Calculated properties

DFT-PBEsol predicts that ordered RbBr0.75Cl0.25 (space group Pm-3m, cubic) has a longitudinal sound velocity vl (polycrystalline) of 2.711 km s⁻¹, a transverse elastic wave velocity in the polycrystal of 1.484 km s⁻¹ and an elastic Debye temperature θD of 145.3 K.
DFT-PBE gives Cd2MgTe3 (space group I-4m2, tetragonal) an enthalpy of formation of -0.60 eV atom⁻¹.
DFT-PBEsol gives ordered Sn0.375Si0.625 (space group P-4m2, tetragonal) (remark: without LO-TO splitting) a maximum zone-center phonon frequency (no LO-TO splitting) of 424 cm-1.
DFT-PBEsol gives AuAg3 (space group Fm-3m, cubic) (with the lattice vectors of Li3Au) a theoretical energy band gap of 0.00 eV.